We ran r2SCAN+rVV10 on LiNbNi2Bi2 (I-42d) and found that its volume is 18.4 Å³/atom.